First-principles data

Calculations on ZnCl on Rh(111) with rev-vdW-DF2 yield a shortest bond from adsorbate Zn to surface Rh of 2.60 Å and a Zn-Cl bond length within the adsorbate of 2.12 Å.